HSE06 hybrid DFT gives polar orthorhombic (Pca21) HfO2 with Cd on 3.12% of the cation sites and compensating vacancies on 1.56% of the O sites (stress-free, one quasi-random Hf31CdO63 cell, single domain, axis 1 the long one and 3 along the polarization as counted from fluorite) (remark: not checked against measurements) an elastic modulus C44 of 92 GPa, an elastic modulus C55 of 84 GPa and an elastic modulus C66 of 124 GPa. DFT-LDA predicts that polar orthorhombic (Pca21) ZrO2 with Al on 3.12% of the cation sites, Y on 3.12% of the cation sites and compensating vacancies on 1.56% of the O sites (stress-free, one quasi-random Zr30AlYO63 cell, single domain, axis 1 the long one and 3 along the polarization as counted from fluorite) (remark: not checked against measurements) has an elastic modulus C44 of 77 GPa, an elastic modulus C55 of 78 GPa and an elastic modulus C66 of 114 GPa. DFT (PBEsol) gives polar orthorhombic (Pca21) HfO2 with Sc on 9.38% of the cation sites and P on 9.38% of the cation sites (stress-free, one quasi-random Hf26Sc3P3O64 cell, single domain, axis 1 the long one and 3 along the polarization as counted from fluorite) (remark: not checked against measurements) an elastic modulus C44 of 74 GPa, an elastic modulus C55 of 58 GPa and an elastic modulus C66 of 81 GPa. r2SCAN meta-GGA gives Y-substituted polar orthorhombic ZrO2 with Y on 12.5% of cation sites and 3.12% of the O sites vacant to compensate it (stress-free, one Zr28Y4O62 SQS, monodomain, 1 = long axis, 3 = polarization direction with fluorite as the nonpolar reference) (remark: not checked against measurements; a more distorted form of the stress-free polar phase is lower) an elastic modulus C44 of 70 GPa, an elastic modulus C55 of 64 GPa and an elastic modulus C66 of 96 GPa. DFT-LDA predicts that HfO2:C (Pca2₁, C on 6.25% of cation sites) (stress-free, one Hf30C2O64 SQS, monodomain, 1 = long axis, 3 = polarization direction with fluorite as the nonpolar reference) (remark: not checked against measurements) has an elastic modulus C44 of 81 GPa, an elastic modulus C55 of 84 GPa and an elastic modulus C66 of 117 GPa. DFT (PBEsol) predicts that polar orthorhombic (Pca21) ZrO2 with Al on 6.25% of the cation sites, compensating vacancies on 1.56% of the O sites and uncompensated vacancies on 1.56% of the O sites (stress-free, one quasi-random Zr30Al2O62 cell, single domain, axis 1 the long one and 3 along the polarization as counted from fluorite) (remark: not checked against measurements) has an elastic modulus C44 of 66 GPa, an elastic modulus C55 of 53 GPa and an elastic modulus C66 of 98 GPa. DFT-LDA gives Hf0.5Zr0.5O2 in the polar orthorhombic Pca2_1 phase (biaxially strained (-3%) (111) film, one Hf16Zr16O64 special quasi-random supercell, monodomain state, direction 1 the long axis and direction 3 the polar axis, with P measured from fluorite) (remark: not checked against measurements) an elastic modulus C44 of 95 GPa, an elastic modulus C55 of 109 GPa and an elastic modulus C66 of 149 GPa. DFT-LDA gives polar orthorhombic (Pca21) Hf0.5Zr0.5O2 with Ce on 25% of the cation sites (stress-free, one quasi-random Hf12Zr12Ce8O64 cell, single domain, axis 1 the long one and 3 along the polarization as counted from fluorite) (remark: not checked against measurements; the polar phase is strongly distorted) an elastic modulus C44 of 72 GPa, an elastic modulus C55 of 69 GPa and an elastic modulus C66 of 98 GPa. DFT-LDA gives ZrO2:Ce (Pca2₁, Ce on 6.25% of cation sites) (biaxially strained (+2%) (001) film, one Zr30Ce2O64 special quasi-random supercell, monodomain state, direction 1 the long axis and direction 3 the polar axis, with P measured from fluorite) (remark: not checked against measurements) an elastic modulus C44 of 81 GPa, an elastic modulus C55 of 75 GPa and an elastic modulus C66 of 104 GPa. DFT-LDA gives polar orthorhombic (Pca2_1) Hf0.5Zr0.5O2, Ge on 3.12% of cation sites, uncompensated O vacancies on 1.56% of O sites (stress-free, one Zr16Hf15GeO63 SQS, monodomain, 1 = long axis, 3 = polarization direction with fluorite as the nonpolar reference) (remark: not checked against measurements) an elastic modulus C44 of 86 GPa, an elastic modulus C55 of 91 GPa and an elastic modulus C66 of 123 GPa. HSE06 hybrid DFT predicts that Pca2_1 HfO2:(Y,Ti) with 6.25% Y and 3.12% Ti on the cation sublattice and 1.56% charge-compensating V_O on the O sublattice (stress-free, one Hf29Y2TiO63 SQS, monodomain, 1 = long axis, 3 = polarization direction with fluorite as the nonpolar reference) (remark: not checked against measurements) has an elastic modulus C44 of 88 GPa, an elastic modulus C55 of 72 GPa and an elastic modulus C66 of 119 GPa. DFT-LDA predicts that Mg-substituted polar orthorhombic ZrO2 with Mg on 3.12% of cation sites and 1.56% of the O sites vacant to compensate it (stress-free, one Zr31MgO63 SQS, monodomain, 1 = long axis, 3 = polarization direction with fluorite as the nonpolar reference) (remark: not checked against measurements) has an elastic modulus C44 of 80 GPa, an elastic modulus C55 of 83 GPa and an elastic modulus C66 of 119 GPa.